DFT results

Formula; Space group; System; Theory; Remark; Result
Lu-doped layered hexagonal GaN (8.33% of cation sites, layers held flat); -; epitaxially strained to the (0001) plane of the wurtzite phase at -1% biaxial strain, single Ga44Lu4N48 SQS; r2SCAN+rVV10; not checked against measurements; ΔE relative to the wurtzite film 566.9 meV per formula unit
the reaction SiH4* → SiH3* + H* on Co/Si-terminated CoSi(100) precovered with 8.5 Cl per nm²; -; 1.17 nm² cell; RPBE//rev-vdW-DF2; "not checked against measurements; the surface itself rearranges"; reaction energy at infinite separation of the adsorbed species 0.97 eV
unimolecular decomposition of YO(OH)(g) to Y(OH)(g) and O(g); -; -; CCSD(T)//ωB97X-D3(BJ); not checked against measurements; bond dissociation energy (BDE) at 0 K 5.97 eV
otherwise H-passivated 4H-SiC(000-1) surface with bilayer-high steps; -; reaction Br* + H* → HBr(g) (recombinative desorption) at two neighbouring atoms of a step's edge (Si-Br and Si-H), 2.62 nm² supercell; r2SCAN+rVV10; "this method missed its lab check on barriers; a spin crossing wasn't calculated; the saddle may be that of another motion"; "barrier height 3.94 eV; barrier for the back reaction of the adsorbed products 0.09 eV"
a-In–Ga–Zn–O with cation ratio In:Ga:Zn = 2:1:1; -; "In atom (neighbours O at 2.00, 2.03, 2.09 and 2.12 Å; nearest metal In at 3.16 Å; 2.61 Å from the defect) at an O vacancy (charge +2; the missing O was bonded to 3 In and 1 Zn; nearest metals In at 2.4 Å, Zn at 2.5 Å, In at 2.6 Å, In at 2.6 Å and In at 3.4 Å)"; LAK ΔSCF on r2SCAN geometries; "not checked against measurements; a learned potential made the glass; without the cell's charged background, about 0.2 eV higher per unit of positive charge"; In 3d XPS binding energy shift vs. the mean over In atoms in the defect-free film 0.69 eV
gas-phase reaction Si(NHMe)4 → Si(NHMe)3 + NHMe; -; -; PBE0-D3(BJ); -; "r(Si-N), leaving ligand, reactant geometry 1.717 Å; total Mayer-Wiberg bond order to the leaving ligand 0.83; relaxed bond stiffness (inverse compliance) of the bond being cleaved 403 N/m; Σq_Bader over the atoms of the leaving ligand, reactant state -0.79 e; D_e to unrelaxed fragments 445 kJ/mol"
H3O⁺-assisted cleavage of the Ge–Si bond by HF in water for the Ge(SiH3)(OH)2-SiH3 cluster model of SiGe; -; 1 M pre-complexed etchant, +3 explicit H2O, associative route; ωB97M-V/C-PCM//B3LYP-D4; "this method missed its lab check; the change with temperature is unreliable; ωB97M-V's barriers for Ge and SiGe are far above those from measured etch rates"; log10(k_Eyring/s⁻¹) per bond at 80 °C with 1 mol/L pre-associated etchant -14.9
Mo(110) (clean surface); -; "reaction Mo(CO)6 → Mo(CO)5* + CO* at a full inhibitor layer of hexafluoroacetylacetone (enol) (bound by Hhfac → C5HO2F6* + ½ H2; 2.6 per nm²), surface cell area 1.54 nm²"; r2SCAN+rVV10; "not checked against measurements; the inhibitors move aside, over an unknown barrier"; energy change of reaction from isolated reactants to adsorbed products 0.70 eV
Al(110) + 6.7 F/nm² (adsorbed on the bare surface); -; 0.90 nm² supercell; rev-vdW-DF2//r2SCAN+rVV10; "a rebuilt layer, which a real surface needn't reach; r2SCAN+rVV10 missed its lab check on level shifts"; "surface work function 5.20 eV; change in work function from the unmodified surface 0.94 eV"
amorphous Al2O3 with 7.2 OH per 100 Å² of surface; -; inhibitor layer of 1-octanethiol (bound by OctSH + OH* → C8H17S* + H2O), surface cell area 1.11 nm²; rev-vdW-DF2//r2SCAN+rVV10; "r2SCAN+rVV10 missed its lab check on layers' densities and losses; one patch of a glass that a learned potential made; the full layer is unfavourable at 200 °C and 100 Pa; the slab has a lower form"; maximum coverage before sites run out or added molecules gain over 0.7 eV less than the first 5.4 molecules per nm²
SiMe2Cl2 adsorbed on bare Si(100), with buckled dimers (p(2×2)); -; coverage 0.85 per nm², intact; r2SCAN+rVV10; at best metastable, as a reacted form is lower in r2SCAN+rVV10; "adsorbate charge state from Bader charge analysis (net charge, electron gain negative) 0.02 e; vacuum energy level shift on adsorption -0.76 eV"
ordered In0.125Al0.875N; Cm; Sn_Al defect, ordered alloy, Wyckoff position 2a, coordinated by 4 N at an average distance of 1.91 Å; HSE06; "a lower state may be missing; a further charge may be stable; this method missed its lab check"; "highest thermodynamically stable charge state 1 e; lowest charge state that is stable -1 e"
substitutional Ti on the Ni site 0.7 Å below the Ni-terminated δ-Ni2Si(100) surface; -; b < a < c setting; RPBE on rescaled rev-vdW-DF2 geometries; "the same calculation in rev-vdW-DF2 missed its lab check on pure metals; a host atom moved far off its site"; segregation energy relative to the equivalent site 3.8 Å below the surface (negative if this site is favored) -0.01 eV
monoclinic HfO2 of space group P21/c doped with Sc at a 3.12% cation-site fraction and H at a 1.56% anion-site fraction; -; cell and ions relaxed to zero stress, single Hf31ScO63H SQS cell; r2SCAN+rVV10; not checked against measurements; "B_H 196 GPa; shear modulus (Voigt–Reuss–Hill average) 103 GPa"
InGaZnO4; P2/m; nearest-neighbor W_In–V_In pair, Ga and Zn ordered in rows, charge +1, spin 1/2, on the In site with 6 O at a mean 2.19 Å and the In site with 6 O at a mean 2.19 Å, about C1 symmetry, nucleus: Zn with 5 O at 1.97 to 2.20 Å, 2.02 Å from the atom with the most spin; DD-PBE0 on HSE06 geometries; -; "C_Q(⁶⁷Zn) -6.49 MHz; spin-up minus spin-down electron count in the atom's Voronoi cell 0.007 electrons"
Lu4NiGa12; Im-3m; after r2SCAN structural relaxation; LAK + Boltzmann transport with a constant mean free path; "the same calculation in r2SCAN missed its lab check; the mean Hall coefficient's sign depends on the scattering that is assumed"; 295 K ordinary Hall coeff. (low field, − for electrons, + for holes) -7.70 ×10⁻¹⁰ m³/C
gaseous Zr(NEt2)2⁻; -; doublet, anion of: bis(diethylamido)zirconium; ωB97X-D3(BJ); -; ZPE correction 7.506 eV
Ir; Fm-3m; step running along the [011] direction on the (100) facet, one atomic layer in height, derived from (3 -1 1) without reconstruction, steps separated by terraces of width 4.1 Å; LDA on rescaled PBEsol geometries; the same calculation in r2SCAN+rVV10 missed its lab check; "E_step per period along the step 271 meV; step formation energy β per unit length 100.3 meV/Å"
reaction cyclo[C(CH2CH3)CH2CH2CHCH]* → EtCpH* + H* on Si-terminated IrSi(011) (axes b < a < c); -; EtCpH: 1-ethylcyclopentadiene; optB88-vdW//rev-vdW-DF2; the same calculation in rev-vdW-DF2 missed its lab check; activation barrier relative to the adsorbed reactant 1.22 eV
bare Cu(111) slab; -; "surface Cu atom (bonded to 9 Cu, and to C of the adsorbate; level with the adsorbate-free surface's top heavy atom; one of 3 alike) beside reacted COS (split into CO (on Cu) and S (on Cu)), at a coverage of 1.14/nm²"; r2SCAN+rVV10; other products may be lower; "minimum Cu–Cu bond length 2.50 Å; Cu-Cu bond length (max) 2.55 Å; Cu–C bond length to the adsorbate 2.02 Å"
the third transition state in the aqueous cleavage of the Hf-N bond of Hf(OH)3-NH2 (a cluster model of the oxidised surface of a nitride of Hf) by H2O2 (keeping its O-O bond); -; "3 further explicit waters, etchant at 1 mol/L, a path on which the metal first binds the new group; at this point: Hf-O forms and 2 H transfers"; B3LYP-D4/C-PCM; -; "Hf-N bond distance (bond to the leaving group) 2.394 Å; imaginary frequency magnitude 1184 1/cm; Hf···O distance for the bond being formed 2.174 Å; angle between the forming bond and the leaving-group bond 80 deg"
adsorbed NH2 on Ni/Si-terminated NiSi(111); -; -; rev-vdW-DF2; -; "minimum adsorbate–surface N–Si distance 1.72 Å; intra-adsorbate N–H bond length 1.02 Å"
wurtzite AlN with Sc on 27.1% of the cation sites; -; (0001) film at 0% biaxial strain, one quasi-random Al35Sc13N48 cell, lowest unconstrained path found for polarization reversal in 48 formula units; r2SCAN+rVV10; not checked against measurements; energy barrier for polarization reversal 74.7 meV per formula unit
antipolar o-ZrO2 (011) film (Pbca, freestanding, 3 cation layers thick); -; Miller indices referred to a 10.1 × 5.3 × 5.1 Å cell, clean surface; r2SCAN on r2SCAN+rVV10 geometries; "not checked against measurements; the film left that phase as it relaxed, and what it became depends on the search"; "surface excess energy per unit area relative to the parent crystal, averaged over both sides 1.437 J m⁻²; E_rel (reference: bulk monoclinic P21/c) 1141.0 meV per cation; magnitude of the vacuum-level step across the film 0.01 eV"
antipolar orthorhombic (Pbca) HfO2 with La on 12.5% of the cation sites and Ta on 12.5% of the cation sites; -; stress-free, one quasi-random Hf24La4Ta4O64 cell; PBEsol; not checked against measurements; "pseudocubic short-axis length 5.062 Å; intermediate-length cell edge in the pseudocubic setting 5.114 Å; length of the longest pseudocubic cell edge 5.257 Å"
SrPt3Al2; P6/mmm; -; PBEsol + Boltzmann transport; "the same calculation in r2SCAN missed its lab check; the lattice has imaginary phonons at 295 K in one or more functionals"; "phonon-limited electron mean free path at 295 K along the a axis, calculated as ρλ divided by the phonon-limited resistivity 13.0 nm; c-axis electron mean free path at 295 K, ρλ/ρ_ph 14.5 nm; current-weighted electron mean free path along the a axis at 295 K 15.0 nm; current-weighted electron MFP along c at 295 K 15.9 nm"
Ta; Im-3m; -; RPBE on rescaled r2SCAN geometries; not checked against measurements; area-normalized bulk ballistic conductance G_bal/A along [1-21] at 300 K 1.70 ×10¹⁵ S/m²
the gas-phase dissociative ionization e⁻ + CdCl2 → CdCl + Cl⁺ + 2 e⁻; -; -; CCSD(T)//ωB97X-D3(BJ); not checked against measurements; 0 K thermochemical threshold energy 16.77 eV
beta-Si3N4 (0001) with 6.0 OH and 6.0 NH groups per nm²; -; "reaction Hacac → acac* + H* (by O-H scission, opening one of the surface's Si-N bonds; Hacac = acetylacetone (enol)), surface cell area 1.50 nm²"; optB88-vdW//r2SCAN+rVV10; "r2SCAN+rVV10 missed its lab check on barriers; the slab has a lower form"; "reaction barrier from the adsorbed state 1.99 eV; transition-state energy relative to the separated reactants 1.09 eV"
gaseous In(EtCp)Me⁻; -; singlet, rearranged, anion of: (ethylcyclopentadienyl)(methyl)indium; ωB97X-D3(BJ); -; net Hirshfeld charge on the In atom 0.10 e
gaseous MoO2(NEt2); -; name: (diethylamido)dioxomolybdenum; binary-encounter-Bethe (BEB) theory on Hartree-Fock orbitals with an ωB97M-V threshold; "not checked against measurements; Hartree-Fock's electronic state may differ from DFT's"; "total cross section for ionization by electron impact at 70 eV 18.1 Å²; total cross section for ionization by electron impact at 100 eV 18.2 Å²; total cross section for ionization by electron impact at 200 eV 15.0 Å²; total cross section for ionization by electron impact at 500 eV 9.12 Å²; total cross section for ionization by electron impact at 1000 eV 5.60 Å²"
α-cristobalite SiO2(101) slab bearing 4.9 NH2 per square nanometer of surface; -; "band of the twist of NH2 bonded to Hf and Si (the higher in wavenumber of 2 such; one mode per cell) at the reacting site after the step N-H* + HfCl4 → N-HfCl3* + HCl, 1.6 nm² surface cell"; HSE06-D3(BJ); "such values missed their lab check in r2SCAN+rVV10; one of several forms of this termination; the product may have lower forms"; harmonic frequency ω 1031 1/cm